Computed values

## diamond cubic Si(111) surface, 6.3 Å thick hydrogen-passivated film
GGA-PBEsol results
CBM depth below vacuum: 3.57 eV

## GaBAsSb(11$\bar{2}$0) surface [R3m], 7.6 Å slab
HSE06@PBE results
CBM depth below vacuum: 3.95 eV